* single V atom on freestanding 1H-WSe2 monolayer with one Se vacancy in the top Se layer, at the site where it settles coming from above, 80 atoms per repeat unit of the sheet: HSE06+rVV10 on r2SCAN+rVV10 geometries top filled electronic level, measured from the vacuum level on the side where the atom sits -5.19 eV, bottom empty electronic level, measured from the vacuum level on the side where the atom sits -3.44 eV
* amorphous Ga-Zn oxide (Ga:Zn = 1:2), O atom (bonded to 2 Ga and 1 Zn; to 3 Ga without the defect; 2.84 Å from the defect) at an O vacancy holding one H (charge -1; as H on metal; the missing O was bonded to 2 Ga and 2 Zn; nearest metals Ga at 1.8 Å, Zn at 2.6 Å, Zn at 2.8 Å, Zn at 3.3 Å and Zn at 3.4 Å): LAK on r2SCAN geometries (remark: such values missed their lab check; a learned potential made the glass; metals trap two of the electrons, and in HSE06 such forms are almost never as stable as charge +1; includes a lasting rearrangement of the glass) ¹⁷O C_Q 4.63 MHz
* amorphous HfO2 with 6.7 OH per nm², reaction [C2H5O]* + MoCl5 → Cl* + [C2H5O]MoCl4 at a full inhibitor layer of ethanol (bound by EtOH + OH* → C2H5O* + H2O; 5.9 per nm²), less one molecule per cell,, 1.19 nm² cell, gas at 10 Pa: transition-state theory on r2SCAN+rVV10 (remark: not checked against measurements; a structure isn't fully relaxed; from a constrained structure, not a true saddle; its electronic state is in doubt; one patch of a glass that a learned potential made; the top may be a constrained point on the way into the layer; with estimated vibrations) lg(A/s⁻¹) for the forward reaction of the adsorbed reactant, T = 400 °C 10.7, log10 of the forward rate constant from the adsorbed state (s⁻¹) at 400 °C 7.2
* gas-phase reaction Co(CO)3 → Co(CO)2 + CO: r2SCAN-D4//PBE0-D3(BJ) (remark: this method missed its lab check) bond dissociation enthalpy at 298 K 167.8 kJ/mol